| formula | space group | case | functional | remark | result |
|---|---|---|---|---|---|
| ZrO2 (Pca2₁) doped with Ce at 12.5% of the cation sublattice | - | +2% biaxially strained (111) film, disorder represented by a single Zr28Ce4O64 SQS, concerted polarization flip, polar and spacer layers exchanging roles | r2SCAN meta-GGA | the same calculation in r2SCAN+rVV10 missed its lab check; real films switch at far lower fields | intrinsic coercive field from the path's steepest slope (forward) 4.3 MV/cm; intrinsic coercive field from the path's steepest slope (backward) 3.7 MV/cm |
| amorphous InGaZnO4 with a low mass density of 4.75 g cm⁻³ | - | O atom (neighbours Ga at 1.81 Å (which has 3 O), Ga at 1.91 Å (4 O), In at 2.22 Å (5 O); 3.14 Å from the defect) at an O vacancy (charge +2; the missing O was bonded to 1 In and 1 Ga; nearest metals In at 2.4 Å, Ga at 2.5 Å, In at 3.0 Å, Ga at 3.3 Å and Zn at 3.3 Å), 1 eV broadening, energies calibrated against the measured ZnO peak | r2SCAN with half a core hole | not checked against measurements; a learned potential made the glass; includes a lasting rearrangement of the glass | peak cross-section of the O K-edge absorption (1st of 4 peaks) 1.28 Mb; peak cross-section of the O K-edge absorption (2nd of 4 peaks) 0.84 Mb; peak cross-section of the O K-edge absorption (3rd of 4 peaks) 0.66 Mb; peak cross-section of the O K-edge absorption (4th of 4 peaks) 0.52 Mb |
| amorphous WO3 | - | reaction W-O + HF → W-F + H-O of one molecule with one W-O bond, at one 1.69 Å bond picked as typical, with the attacked W bonded to 6 O, and the leaving O to 1 W | PBE0-D3(BJ) on r2SCAN+rVV10 geometries | not checked against measurements; a learned potential made the glass; its cells are open ones, with large voids; the search is unsure in glasses with a metal | energy of the molecule beside the bond before it reacts (relative to the free gas and the empty glass) -0.37 eV |
| monoclinic ZrO2 | P21/c | Ge on Zr's site next to Hf on Zr's site, charge +1, spin 1/2, about C1 symmetry, nucleus: O with 3 Zr at 2.06 to 2.15 Å, 2.62 Å from the atom with the most spin | HSE06 hybrid DFT | - | net p spin on the atom (in its PAW sphere) 0.062 electrons |
| rearranged form of bare monoclinic HfO2(001), then modified (added HCl: 0.9 per nm²) | - | recoil ejection of Cl from the surface, one trajectory with 6.909 eV imparted along the outward normal to Cl lying 0.86 Å below the uppermost atom and held to the surface by 2 Cl-Hf bonds, 1.06 nm² surface cell at 0 K | r2SCAN molecular dynamics | the fragment may still share charge with the slab where its flight was stopped | force pulling the Cl back (at 8.71 fs) 1.48 eV/Å; force pulling the Cl back (at 17.71 fs) 1.91 eV/Å; force pulling the Cl back (at 26.71 fs) 1.87 eV/Å; force pulling the Cl back (at 37.21 fs) 1.71 eV/Å; force pulling the Cl back (at 49.21 fs) 1.38 eV/Å; force pulling the Cl back (at 62.71 fs) 1.10 eV/Å |
| hexagonal La2O3 | P-3m1 | C on O's site, net spin 0 μB at charge +6 and 1 μB at charge +5, in a metastable form at charge +5 | HSE06 hybrid DFT | it has rearranged away from the named sites; one charge is never the lowest (negative U); an unsure charge correction | transition level above valence band (+6/+5) 3.45 eV; transition level below conduction band (+6/+5) 1.79 eV |
| the reaction ZrCpCl3(g) + 2 SiH4(g) → ZrSi2(s) + CpH(g) + 2 H2(g) + 3 HCl(g) | - | - | rev-vdW-DF2 | this method missed its lab check, putting depositions too far uphill | electronic reaction energy 3.16 eV; reaction free energy with each gas at 1 bar (200 °C) 1.45 eV; reaction free energy with each gas at 1 bar (300 °C) 1.11 eV; reaction free energy with each gas at 1 bar (400 °C) 0.76 eV |
| CdTe (cadmium telluride) | - | nearest-neighbor H_i–Ag_Cd pair, charge 0, C3v symmetry, local vibrational mode: the 2nd highest of 2, a bend or wag of H across its bonds to Te and Ag, 2-fold degenerate | r2SCAN meta-GGA | - | share of the mode's kinetic energy (on the defect's H) 0.98 |
| luzonite Ga3AlAs4 | P-43m | In_Ga, chemically ordered alloy | HSE06 hybrid DFT | - | only stable charge 0.00 e |
| Ge(100)-(2×1) slab with one OH at the same end of every dimer in a row and one H at the opposite end | - | Cl atom (in BCl2; bonded to B; one of 2 alike) of reacted BCl3 (split into BCl2HO (with OH from the slab, with no bond to the surface) and Cl (on Ge)), at a coverage of 0.78/nm² | HSE06 ΔSCF on r2SCAN+rVV10 geometries | not checked against measurements; other products may be lower | core-level Cl 2p3/2 binding-energy shift (relative to Cl bonded to B in gaseous BCl3) -2.30 eV |
| AlN (aluminum nitride) | - | nearest-neighbor H_i–Mg_Al pair, charge +1, spin 1/2, about Cs symmetry, nucleus: Al with 4 N at 1.89 Å, 2.9 Å from the atom with the most spin | HSE06 hybrid DFT | rough, as it's sensitive to the k-mesh; the isotropic part lacks core polarization | isotropic ²⁷Al hyperfine coupling a 7.93 MHz; axial ²⁷Al hyperfine coupling b (A∥ = a + 2b) 0.44 MHz |
| binding of C6H4O2²⁻ to [Fe(C6H4O2)2(H2O)2]⁻ in water to give [Fe(C6H4O2)3]³⁻ and 2 H2O | - | ligand, in any protonation state: catecholate | r2SCAN-D4/SMD//B3LYP-D4 with no outer waters | the same calculation in ωB97M-V/SMD missed its lab check; the method's mean absolute error on like measurements is 10.1 log units | log10 of the binding constant at 25 °C 18.9 |
| H2SO4-assisted hydrolysis of the Si–N bond in the silicon nitride cluster model Si(NHSiH3)2F-NHSiH3 in aqueous solution | - | associative mechanism, 3 additional explicit waters, preformed etchant complex at 1 mol/L | LC-ωPBE-D3(BJ)/SMD//B3LYP-D4 | this method missed its lab check | Gibbs energy of the sixth intermediate relative to the separated reactants (adduct, 25 °C) -2.7 kJ/mol |
| alpha-Al2O3 | R-3c | Hf on Al's site next to N on O's site, charge 0, atom: Al with 1 N at 1.84 Å and 5 O at 1.87 to 2.01 Å, 1.8 Å from the defect | PBEsol ΔSCF on r2SCAN geometries | such values missed their lab check, which had only other elements | core-level Al 2p binding-energy shift (relative to the perfect crystal) -0.58 eV |
| aqueous silicon–hydrogen bond oxidation in the SiH(SiH3)2–H cluster model of Si with H2O2 as the oxidizer | - | without additional explicit water molecules, one-step (concerted) oxidation, etchant at 1 M | LC-ωPBE-D3(BJ)/SMD//B3LYP-D4 | this method missed its lab check; the change with temperature is unreliable | log10 of the Eyring rate per bond in s⁻¹ (80 °C, 1 mol/L of etchant) -16.1 |
| amorphous In-Ga-Zn-O (In:Ga:Zn = 10:1:1) | - | In atom (bonded to 6 O at 2.14 to 2.31 Å) (the higher in coupling of 2 such), defect-free, melt-quenched sample 7 | r2SCAN meta-GGA | such values missed their lab check, which had only other elements; a learned potential made the glass | quadrupole coupling C_Q of ¹¹⁵In 247 MHz; field-gradient asymmetry η 0.07 |
| MgZn7Se8 | F-43m | As_i, chemically ordered alloy | HSE06 hybrid DFT | the guest may have taken a host atom's site | distance from the As atom to its nearest neighbour, Se (charge +3) 2.40 Å |
| Ga-terminated GaAs(001)/Al2O3 heterostructure | - | O atom (bonded to 2 Ga at 1.82 to 1.97 Å and 1 Al at 1.84 Å; 1.8 Å from the defect's centre; 0.3 Å into the amorphous Al2O3 from the interface) at a Ga dangling bond (backed by two As and one O) (charge +1; 0.9 Å into the GaAs from the interface) in a stack | HSE06 hybrid DFT | one small model of the interface | intrinsic-atomic-orbital (IAO) charge of O (ground state) -0.79 e |
| gaseous C9H27B3N6 (SMILES CN(C)B1N(C)B(N(C)C)N(C)B(N(C)C)N1C) | - | from the crystal with space group P-1, 2 formula units per primitive cell | rev-vdW-DF2 | - | lowest harmonic wavenumber 50 cm-1 |
| BP (F-43m) with 3.12% of the P atoms replaced by Ge (1.3×10²¹ cm⁻³) | - | periodic charge-neutral doping, pristine r2SCAN lattice constants, SOC not included | r2SCAN meta-GGA | not checked against measurements | dopant scattering potential for holes (rms matrix element times cell volume, between states 0.69 Å⁻¹ apart and 0.43 eV from the band edge) 73 eV Å³ |
| Si-N bond-breaking reaction in wet etching of silicon nitride (modeled as a Si(OH)2F-NHSiH3 cluster) by aqueous OH⁻ with N(CH3)4⁺ | - | associative mechanism, 3 additional explicit waters, preformed etchant complex at 1 mol/L | ωB97M-V/C-PCM//B3LYP-D4 | this method missed its lab check; the change with temperature is unreliable; ωB97M-V's Si-N barriers are far below those from measured etch rates | log10 of the Eyring rate per bond in s⁻¹ (80 °C, 1 mol/L of preassociated etchant) 5.6 |
| WSi2 (tungsten disilicide) | I4/mmm | interstitial rhenium (Re_i) diffusion | r2SCAN meta-GGA | not checked against measurements | migration barrier (within the (001) plane) 1.35 eV; migration barrier (in all three dimensions) 2.04 eV |
| near-interface carbon interstitial in Al2O3/4H-SiC(0001) | - | 3.1 Å into the amorphous Al2O3 from interface 1, the Si face, (0001), of 4H-SiC against Al2O3, bonded to 1 Al + 2 O at charge +2, bonded to 4 Al at charge -4, Fermi level at the VBM of 4H-SiC, against graphite | r2SCAN meta-GGA | one site in one model; its depth differs with its charge; not checked against measurements | formation energy (charge +2) 2.99 eV; formation energy (charge +1) 3.56 eV |
| polar orthorhombic (Pca21) Hf0.5Zr0.5O2 with Sr on 3.12% of the cation sites and compensating vacancies on 1.56% of the O sites | - | (111) layer under equibiaxial strain of -1%, one Zr16Hf15SrO63 special quasi-random cell, domain-wall-free polarization reversal through the tetragonal phase | DFT (PBEsol) | not checked against measurements | switching barrier 57.2 meV per formula unit; energy of the reversed state relative to the start, with the dopants left in place 32.2 meV per formula unit; spontaneous polarization (half the charge switched along c) 51.2 μC/cm² |